Computed values

With r2SCAN meta-GGA, we obtain for tetragonal PtNi3U2Si4 in P-4m2 a states at Fermi level with spin-orbit coupling of 0.67 per eV per atom.
Calculations on monoclinic ZnAu2Ba4 in Cm with r2SCAN meta-GGA yield a states at Fermi level with spin-orbit coupling of 0.77 per eV per atom.